DFT results

aqueous cleavage of the Si-H bond of Si(OH)-H on an edge of a ten-atom cage cut from silicon and capped with H, as on a (100) face (a cluster model of silicon) by HF2⁻ with NH4⁺, associative mechanism, not the lowest pathway located, 3 additional explicit waters, preformed etchant complex at 1 mol/L by ωB97M-V/C-PCM//B3LYP-D4 (remark: this method missed its lab check; rough, as a constrained structure stands in for a saddle) => activation free energy at 25 °C (largest rise from the reactants or any earlier minimum) 101.4 kJ mol⁻¹
orthorhombic F$_3$Y (space group Pnma, no. 62), Ca dopant on an Y site, Δμ$_i$ = 0 for all elements, relative to the elemental phases by r2SCAN with HSE06 band edges (remark: not checked against measurements) => formation energy with the Fermi level at midgap 2.29 eV, favored charge state for the Fermi level at the gap center -1 e
GaN (space group P6$_3$mc, no. 186), Be substituting for Ga at an a-type threading edge dislocation (TED), Burgers vector 1/3⟨11-20⟩, line along [0001], glide plane (1-100), core structure: 8 ring, one defect per 10.4 Å of line by r²SCAN (remark: not checked against measurements) => charge transition level ε(0/-1) at the dislocation core, relative to the bulk VBM 0.82 eV
4H-CSi, Sc–O defect pair ($\mathrm{Sc_{Si}}$–$\mathrm{O_{i}}$), 4H polytype, charge 0, spin 1/2, on the quasi-cubic site of Si, about Cs symmetry, nucleus: Sc with 1 O at 2.03 Å and 5 C at 2.08 to 2.77 Å, part of the defect, 2.42 Å from the atom with the most spin by PBEsol on HSE06 geometries (remark: not checked against measurements) => C$_Q$(⁴⁵Sc) -39.5 MHz
polar orthorhombic (Pca21) ZrO$_2$ with Sr on 6.25% of the cation sites and compensating vacancies on 3.12% of the O sites, ε = 0% (biaxial), (001) film, Zr$_{30}$Sr$_2$O$_{62}$ SQS supercell, uniform P reversal, oxygen moving across the cation planes via a Pbcm structure by HSE06 on r2SCAN+rVV10 geometries => calculated E$_g$ (at the transition state) 4.85 eV
amorphous In-Zn oxide (In:Zn = 5:1), In atom (neighbours O at 2.05, 2.12, 2.15, 2.15, 2.25 and 2.28 Å; nearest metal Zn at 3.18 Å), defect-free, quenched sample 6 by r2SCAN ΔSCF (remark: not checked against measurements; a learned potential made the glass) => In 3d XPS binding energy shift vs. the mean over In atoms in the defect-free film -0.34 eV
bare rutile TiO2(110), ordered monolayer of the sulfonic acid C4H10O3S (R-SO3H → RSO3* + H*, R = butyl, H* on a surface anion), 2.61 molecules per nm², 1 per cell by optB88-vdW on rev-vdW-DF2 geometries (remark: this kind of calculation missed its lab check; sensitive to the slab's thickness; such changes were mostly too negative) => Φ$_{coated}$ − Φ$_{uncoated}$ (step in E$_{vac}$ at zero band bending) -1.39 eV
adsorbate-free Ge(100) with buckled Ge-Ge dimers in a p(2×2) arrangement, Al atom (bonded to O and 2 C, and to Ge of the surface) of intact adsorbed AlMe2(OiPr), surface concentration Γ = 0.78 nm⁻² by r2SCAN+rVV10 => bond distance R(Al–O) 1.87 Å, bond distance R(Al–C) 1.96 Å, length of the Al-Ge bond to the substrate 2.59 Å, perpendicular height above the outermost heavy atom of the adsorbate-free substrate 2.1 Å
interfacial Zn at coincident Cu(111)/w-AlN(0001) (Al-terminated), area per solute 0.72 nm², supercell with 13:9 surface cells, rotation angle 13.9°, in-plane strains in AlN of -2.2% and -2.2% by RPBE (remark: the same calculation in r2SCAN missed its lab check; an idealized interface, with no sites tried inside the AlN; the conductor would break within itself first) => Δ(2γ_int) per solute atom in the Rice-Wang model, solute on the Cu fracture surface (negative = embrittling) -0.17 eV
amorphous Ga-Zn-O with Ga:Zn = 1:5, O atom (neighbours Ga at 1.88 Å (which has 4 O), Ga at 1.93 Å (3 O), Zn at 2.07 Å (4 O), Zn at 2.09 Å (4 O); 3.27 Å from the defect) at an O vacancy holding one H (charge 0; as H on metal; the missing O was bonded to 1 Ga and 2 Zn; nearest metals Ga at 1.8 Å, Zn at 1.9 Å, Zn at 1.9 Å, Zn at 3.2 Å and Zn at 3.3 Å) by r²SCAN (remark: a learned potential made the glass; it may ionize in a larger cell; this form is never the stable one in HSE06) => N$_s$↑ − N$_s$↓ in the atom's PAW sphere 0.011 electrons, on-site p spin magnetisation within the PAW radius 0.047 electrons
anatase TiO2 with 1 Zn for Ti and 2 interstitial H in 16 formula units, lowest arrangement found, stress-free, space group P1, the ideal anatase cell's axes a ≤ b, single domain at 0 K and fixed strain by PBEsol (remark: the same calculation in r2SCAN+rVV10 missed its lab check) => b-axis large-signal dielectric constant κ for a ±1 MV/cm field swing 62.7, induced polarization along b at 1 MV/cm (stiffer sense) 5.14 μC/cm2, energy storage density at 1 MV/cm along b, in the stiffer direction 2.49 J/cm³, induced polarization ΔP at E = 1 MV/cm in the more polarizable sense of b 5.79 μC/cm2, stored energy density ∫E dP from 0 to 1 MV/cm along b, on the softer side of the P–E curve 2.87 J/cm³
hydroxylated hexagonal La2O3(0001), with 10.0 OH per nm², O atom (bonded to H and C, and to La of the surface; donating an H bond to O) of intact adsorbed HCOOH, coverage 0.83 per nm² by HSE06 ΔSCF on r2SCAN+rVV10 geometries (remark: its lab check passed, but had no case like this; one of several forms of this termination; the surface is metastable, as it has a lower form; the substrate's O line converged slowly; at best metastable, as a reacted form is lower; a bond of the surface opens; a little less sure, as it converged slowly) => O 1s BE shift from the substrate signal 3.98 eV
amorphous oxide with a metal composition of In:Ga:Zn = 4:2:3, Ga atom (neighbours O at 1.82, 1.87 and 1.89 Å; H at 1.58 Å; nearest metal Zn at 3.20 Å; 1.58 Å from the defect) at an O vacancy with one H 3.4 Å away (charge -1; as H on metal; the missing O was bonded to 1 In, 1 Ga and 2 Zn; the metals nearest to the vacant site are In at 1.4 Å, In at 2.1 Å, In at 2.1 Å, Zn at 3.0 Å and Ga at 3.4 Å) by r2SCAN ΔSCF (remark: not checked against measurements; a learned potential made the glass; metals trap two of the electrons, and in HSE06 such forms are almost never as stable as charge +1; without the cell's charged background, about 0.2 eV higher per unit of positive charge) => Ga 2p XPS binding energy shift vs. the mean over Ga atoms in the defect-free film 0.21 eV
bilayer of a-SiO$_2$ on top of a-InGaZnO$_4$, In atom (bonded to 5 O at 2.00 to 2.47 Å and 1 S at 2.60 Å; bonded to the added S; 0.3 Å into the amorphous SiO2 from the interface) at an O vacancy with added S (charge 0; 0.7 Å into the amorphous InGaZnO4 from the interface) in a stack by PBEsol ΔSCF on HSE06 geometries (remark: atoms' shifts narrowly missed their lab check; one small model of the interface) => defect-induced shift in the In 3d binding energy of the same atom -0.06 eV, In 3d binding-energy shift excluding final-state screening, vs. the same atom with no defect 0.10 eV, final-state contribution to the In 3d core-level shift relative to the same atom without the defect -0.16 eV
interstitial Ti in amorphous AlN, E$_F$ − E$_{VBM}$ = E$_g$/2 by PBEsol on r2SCAN geometries (remark: not checked against measurements; a learned potential made the glass) => q of the most stable charge state 2 e
C$_2$H$_5$* → CH$_3$CH* + H* on Si-terminated HfSi(210) (b < c < a) by optB88-vdW//rev-vdW-DF2 (remark: not checked against measurements) => ΔE of reaction with adsorbates at infinite separation -0.31 eV
Ti(N(CH3)2)3Cp adsorbed on Si-terminated C54-TiSi2(111) precovered with 2.8 (Cp) per nm², 1.82 nm² cell by rev-vdW-DF2 => longest titanium-nitrogen bond length in the adsorbate 1.94 Å, longest carbon-nitrogen bond length in the adsorbate 1.46 Å, longest titanium-carbon bond length in the adsorbate 2.47 Å, longest carbon-carbon bond length in the adsorbate 1.42 Å
SZn (space group P6$_3$mc, no. 186), brittle cleavage parallel to the (0001) crystallographic plane, wurtzite, asymmetric cut between planes 2.34 Å apart, Zn outermost on one half, S on the other by r²SCAN (remark: not checked against measurements; may depend on the slab's thickness) => relaxed W$_{sep}$ (1×1 cell, total for the two surfaces) 3.17 J/m^2, rigid decohesion energy (sum over both surfaces, no relaxation) 3.29 J/m^2, unrelaxed cleavage energy per broken bond 2.58 eV
a-InGaZnO$_4$ (cooling rate 3 K/ps), O atom (bonded to 1 In and 2 Ga; 2.98 Å from the defect) at an O vacancy with one H 3.7 Å away (charge -1; as H on metal; the missing O was bonded to 1 In, 1 Ga and 2 Zn; the metals nearest to the vacant site are Ga at 1.2 Å, Ga at 1.7 Å, Ga at 2.8 Å, Zn at 3.0 Å and In at 3.3 Å) by HSE06 on r2SCAN geometries (remark: such values missed their lab check; a learned potential made the glass; it may ionize in a larger cell; metals trap two of the electrons, and in HSE06 such forms are almost never as stable as charge +1) => ¹⁷O NMR quadrupolar coupling parameter C_Q 4.19 MHz
amorphous In-Ga-O with In:Ga = 1:2, O atom (bonded to 2 In and 1 Ga; 3.39 Å from the defect) at interstitial H (charge -1; as a hydroxyl; nearest metals Ga at 2.4 Å, Ga at 2.5 Å, Ga at 2.6 Å, Ga at 2.6 Å and In at 2.8 Å) by LAK on r2SCAN geometries (remark: such values missed their lab check; a learned potential made the glass; metals trap two of the electrons, and in HSE06 such forms are almost never as stable as charge +1; includes a lasting rearrangement of the glass) => ¹⁷O NMR quadrupolar coupling parameter C_Q 3.25 MHz
one Pb atom on defect-free freestanding single-layer InSe by RPBE on r2SCAN+rVV10 geometries (remark: not checked against measurements) => penetration barrier through the sheet from the landing site 1.94 eV
first intermediate in the aqueous oxidation of the Si-Ge bond of Si(OH)3-Ge(GeH3)3 (a cluster model of SiGe) by peracetic acid, 3 further explicit waters, etchant at 1 mol/L, multistep oxidation; at this point: adduct by B3LYP-D4/C-PCM => distance between the central Si and the leaving Ge 2.437 Å
amorphous Ga-Zn-O with Ga:Zn = 5:1, O atom (bonded to 3 Ga at 1.87 to 1.91 Å), pristine structure from quench run 6 by HSE06 on r2SCAN geometries (remark: such values missed their lab check; a learned potential made the glass) => ¹⁷O NMR quadrupolar coupling parameter C_Q 6.58 MHz
amorphous oxide with a metal composition of In:Ga:Zn = 1:2:1, In atom (neighbours O at 2.08, 2.20, 2.23 and 2.31 Å; nearest metal Ga at 2.91 Å; 1.47 Å from the defect) with the most spin in its sphere at an O vacancy with one H 3.8 Å away (charge 0; as H on metal; the missing O was bonded to 1 In and 2 Ga; the metals nearest to the vacant site are In at 1.5 Å, Ga at 1.8 Å, Zn at 2.3 Å, Ga at 2.8 Å and Zn at 3.7 Å) by LAK on r2SCAN geometries (remark: not checked against measurements; a learned potential made the glass; the isotropic part lacks core polarization; this form is never the stable one in HSE06) => ¹¹⁵In isotropic hyperfine coupling constant 3018 MHz, ¹¹⁵In A-tensor principal value (smallest by absolute value) 2929 MHz, ¹¹⁵In A-tensor principal value (middle by absolute value) 2939 MHz, principal value of A(¹¹⁵In) with the largest magnitude 3185 MHz
GeTe (space group R3m, no. 160), polar rhombohedral, shear system (01-1-1)[10-11], other five stress components relaxed by r²SCAN (remark: past the peak, where the crystal may have given way) => true (Cauchy) shear stress when sheared by 4.4% 0.82 GPa
monoclinic O$_2$Zr, Cl–vacancy defect pair ($\mathrm{Cl_{O}}$–$\mathrm{Va_{O}}$), net charge +1, at the O lattice position having 3 Zr atoms 2.05 to 2.16 Å away by r²SCAN (remark: such values missed their lab check) => O 1s binding energy shift relative to defect-free bulk in the initial-state approximation (single atom 3.6 Å from the defect centre) 0.37 eV, O 1s binding energy shift relative to defect-free bulk in the initial-state approximation (single atom 3.7 Å from the defect centre) 0.34 eV, O 1s binding energy shift relative to defect-free bulk in the initial-state approximation (single atom 3.9 Å from the defect centre) 0.23 eV, O 1s binding energy shift relative to defect-free bulk in the initial-state approximation (single atom 4.0 Å from the defect centre) 0.36 eV, O 1s binding energy shift relative to defect-free bulk in the initial-state approximation (single atom 4.2 Å from the defect centre) 0.37 eV, O 1s binding energy shift relative to defect-free bulk in the initial-state approximation (single atom 4.3 Å from the defect centre) 0.18 eV
amorphous HfO$_2$ with a surface OH density of 6.7 nm⁻², surface O atom (bonded to 3 Hf; 3.9 Å below the adsorbate-free surface's top heavy atom) beside reacted SiH3Cl (split into SiH3 (on O) and Cl (on Hf)), surface concentration Γ = 0.84 nm⁻² by r2SCAN+rVV10 (remark: one small patch, and a learned potential made the glass; other products may be lower) => d$_{min}$(O–Hf) 2.00 Å, longest O–Hf bond 2.15 Å
gaseous Sb(N(CH3)2)2(CH3O) by ωB97X-D3(BJ) => μ$_{tot}$ 1.61 D
SiO$_2$/Si(110), Si atom (bonded to 3 Si at 2.33 to 2.36 Å; 2.2 Å from the defect's centre; 2.9 Å into the Si from the interface) at a Si vacancy (charge -1; spin moment 1 μB; 2.9 Å into the Si from the interface) in a stack by r2SCAN ΔSCF on HSE06 geometries (remark: atoms' shifts narrowly missed their lab check; one small model of the interface; the mean of any spin-split line; includes a move of the unpaired electrons, which photoemission may not show; the frozen core made Si's shifts 12% too large in test molecules) => Si 2p XPS chemical shift from the mean binding energy inside the defect-free silicon -1.12 eV
clean Nb(110) surface after uptake of 6.5 H atoms/nm², surface area of 0.92 nm² per cell by r2SCAN+rVV10 => Q$_{Bader}$ (mean) of added H bound to 3 Nb -0.61 e, mean H-Nb bond distance for added H coordinated to 3 Nb 2.035 Å
amorphous oxide with a metal composition of In:Ga:Zn = 2:3:1, In atom (bonded to 5 O; 3.87 Å from the defect) at an O vacancy holding one H (charge -1; as H on metal; the missing O was bonded to 2 In, 1 Ga and 1 Zn; nearest metals In at 2.1 Å, Zn at 2.1 Å, Ga at 2.3 Å, In at 2.9 Å and Ga at 3.4 Å) by LAK on r2SCAN geometries (remark: such values missed their lab check, which had only other elements; a learned potential made the glass; it may ionize in a larger cell; metals trap two of the electrons, and in HSE06 such forms are almost never as stable as charge +1) => ¹¹⁵In quadrupolar coupling constant C_Q 192 MHz
uncoated rutile-phase SnO$_2$(110), ordered monolayer of the sulfonic acid C18H38O3S (R-SO3H → RSO3* + H*, R = octadecyl, H* on a surface anion) by BEEF-vdW on rev-vdW-DF2 geometries (remark: this kind of calculation missed its lab check; sensitive to the slab's thickness; at one density or more, not every molecule is bonded to the surface) => packing density with the lowest energy per molecule among 2.33, 3.11 and 4.66 2.33 molecules/nm²